Simulation summary

thermal ALD of Mo on Mo(110) from Mo(PF3)6, then CH3CH2OH, doses: 10 Pa for 2 s then 100 Pa for 10 s, with 5 s purges / a mean-field microkinetic model on optB88-vdW//rev-vdW-DF2 (worse than guessing on published processes) (remark: this model missed its lab check; no growth of Mo, with solid MoC favoured; that may be false, as this functional puts deposition too far uphill) / net growth per cycle (GPC) of Mo at 100 °C 0.00 atoms/nm²
a-SiO₂ functionalized with OH at 4.1 groups/nm², Cl atom (in Cl3Si; bonded to Si; one of 3 alike) of the adsorbed product of the step O-H* + Si(nPr)Cl3 → O-SiCl3* + C3H8, surface coverage 0.69 nm⁻² / r2SCAN ΔSCF on r2SCAN+rVV10 geometries (remark: its lab check passed, but had no case like this; one small patch, and a learned potential made the glass; the surface is metastable, as it has a lower form; the product may have lower forms) / Cl 2p3/2 core ionization energy (relative to the vacuum level of the surface with no adsorbate, calibrated using one experimental peak) 206.24 eV
the bcc Mo(110) / 2 atomic planes of bcc Ta(110) / bcc Mo(110) junction, listed from the bottom up, strained by up to 3.1%, close-packed rows parallel / LAK + Landauer transport (remark: the same calculation in r2SCAN missed its lab check on sharp joins of pure metals; an idealized interface) / areal resistance 0.819 fΩ m² / average reflection probability R 47.0 % / area-normalized Landauer conductance 0.5736 ×10¹⁵ S/m²
ordered Ga₀.₁₂₅Al₀.₈₇₅N (No. 8), point defect Sn_Al, ordered alloy, Wyckoff position 4b, coordinated by 4 N at an average distance of 1.89 Å / DD-RSH-CAM (remark: this method missed its lab check) / transition level ε(+/−) measured from the VBM 5.04 eV / transition level ε(+/−) measured down from the CBM 0.94 eV
amorphous 5:1:3 indium-gallium-zinc oxide, O atom (bonded to 2 In and 1 Zn; to 3 In and 1 Zn without the defect; 3.30 Å from the defect) at an O vacancy (charge +2; the missing O was bonded to 3 In and 1 Zn; nearest metals Zn at 2.1 Å, In at 2.5 Å, In at 2.8 Å, In at 2.9 Å and Zn at 3.2 Å) / LAK on r2SCAN geometries (remark: such values missed their lab check; a learned potential made the glass; includes a lasting rearrangement of the glass) / ¹⁷O NMR quadrupolar coupling parameter C_Q 4.48 MHz
monoclinic ZrO₂, V_O–V_Zr, charge -1, spin 1/2, on the O site with 3 Zr at a mean 2.09 Å, about C1 symmetry, nucleus: Zr with 7 O at 2.04 to 2.28 Å, 4.55 Å from the atom with the most spin / PBEsol on HSE06 geometries (remark: this charge is never the stable one; the isotropic part lacks core polarization) / axial hyperfine parameter b of ⁹¹Zr (defined by A∥ = a + 2b) -0.54 MHz
a-InGaZnO₄ obtained at a quenching rate of 270 K ps⁻¹, O atom (bonded to 1 In, 1 Ga and 2 Zn; 2.39 Å from the defect) at interstitial H (charge -1; as H on metal; nearest metals Ga at 1.6 Å, Ga at 2.2 Å, In at 2.2 Å, Ga at 2.8 Å and Zn at 3.0 Å) / r2SCAN (remark: not checked against measurements; a learned potential made the glass; usually not the lowest form at this charge; without the cell's charged background, about 0.2 eV higher per unit of positive charge; with the core hole its sign may differ) / O 1s XPS binding energy shift (initial-state approximation) referenced to the mean of all O sites in the defect-free film 0.24 eV / O 1s binding energy shift in the initial-state approximation, relative to the same atom without the defect -0.10 eV
one fluorine atom incorporated on the aluminum sublattice of IrAl at 2.2 Å below the Al/Ir-terminated (110) face / rev-vdW-DF2 (remark: metastable, as the impurity lies over 1 eV lower away from the site) / Δz of F from the topmost clean-surface atoms (positive outward) -1.79 Å / off-center displacement of F 0.45 Å / F–Ir NN distance 2.13 Å / atoms-in-molecules (AIM) charge of fluorine -0.63 e / maximum relaxation distance of any host atom 0.17 Å
a-Si₃N₄ with 4.3 NH₂/nm² and 4.3 NH/nm², tricarbonyl(trimethylenemethane)ruthenium adsorbed on a full inhibitor layer of benzenethiol (bound by PhSH + NH2* → C6H5S* + NH3; 3.4 per nm²), 1.16 nm² supercell / optB88-vdW//r2SCAN+rVV10 (remark: not checked against measurements; one patch of a glass that a learned potential made; the slab has a lower form) / energy change on adsorption of the intact molecule (negative if bound) -0.64 eV
amorphous 5:1:6 indium-gallium-zinc oxide, O atom (bonded to 2 In and 2 Zn at 1.99 to 2.15 Å) (the higher in coupling of 2 such), undefected host, quenched structure no. 2 / HSE06 on r2SCAN geometries (remark: such values missed their lab check; a learned potential made the glass) / ¹⁷O NMR quadrupolar coupling parameter C_Q -2.39 MHz
amorphous Al₂O₃ on an amorphous InGaZn₄O₇ substrate, Zn atom (bonded to 3 O at 1.86 to 1.92 Å; 1.8 Å from the defect's centre; at the interface) at an O vacancy with added 2 H (charge +4; 0.3 Å into the amorphous InGaZn4O7 from the interface) in a stack / r2SCAN ΔSCF on HSE06 geometries (remark: atoms' shifts narrowly missed their lab check; one small model of the interface; includes a wider rearrangement of the stack; atoms move off their sites; the passivant doesn't stay bonded at the defect) / ΔE_B(Zn 2p) relative to the same atom in the defect-free system 1.48 eV
Ru(0001)-p(2×2)-O (θ = 1/4, hcp sites), Zr atom (bonded to 3 N and 5 C, and to O of the surface) of intact adsorbed ZrCp(NMe2)3, surface coverage 0.99 nm⁻² / PBEsol ΔSCF on r2SCAN+rVV10 geometries (remark: its lab check passed, but had no case like this; its calibration, in a metal, may not carry over; less sure for a transition metal in a compound) / Zr 3d5/2 BE (vs. E_F, one-point calibration to experiment) 180.33 eV
amorphous In-Ga-Zn oxide (In:Ga:Zn = 4:2:3), In atom (bonded to 4 O; 3.37 Å from the defect) at an O vacancy (charge 0; the missing O was bonded to 2 In and 2 Zn; nearest metals In at 1.7 Å, In at 2.2 Å, Zn at 2.2 Å, Zn at 2.6 Å and In at 3.4 Å) / HSE06 on r2SCAN geometries (remark: such values missed their lab check, which had only other elements; a learned potential made the glass) / C_Q (e²qQ/h) of ¹¹⁵In -350 MHz
amorphous HfO₂ with 6.7 OH per 100 Å² of surface, reaction C3H9OSi* + H2O → C3H10OSi + OH* at a full inhibitor layer of methoxytrimethylsilane (bound by SiMe3(OMe) + H* → SiC3H9* + CH4O; 2.5 per nm²), 1.19 nm² supercell / r2SCAN+rVV10 (remark: one patch of a glass that a learned potential made) / length of the O-Hf bond created by the reaction, measured in the product 1.95 Å
H–P bond scission of PH* to H* + P* over the Al/Co termination of CoAl(110) / r2SCAN+rVV10//rev-vdW-DF2 (remark: the same calculation in rev-vdW-DF2 missed its lab check; the saddle is mainly another motion than the bond's breaking; the slab's lower magnetic state isn't used) / E_TS − E_IS, with the adsorbed reactant as initial state 0.57 eV
4H-SiC (P63mc), Sn on C's site, 4H polytype, hexagonal (h) C site, charge +2, no free-carrier scattering, 1e20 defects/cm³ / PBEsol (partly with r2SCAN force constants) + T-matrix and Boltzmann transport (remark: the same calculation in r2SCAN missed its lab check on dopants that give free carriers; the defect's scattering is probably a little low; rough, as its electronic state depends on the k-points; the force constants are rough; sensitive to a small gap between the defect's levels) / mean phonon relaxation rate due to defect scattering at 2 THz 9.7 ns⁻¹ / mean phonon relaxation rate due to defect scattering at 3 THz 330 ns⁻¹ / mean phonon relaxation rate due to defect scattering at 4 THz 170 ns⁻¹ / mean phonon relaxation rate due to defect scattering at 6 THz 200 ns⁻¹ / mean phonon relaxation rate due to defect scattering at 8 THz 180 ns⁻¹ / mean phonon relaxation rate due to defect scattering at 12 THz 140 ns⁻¹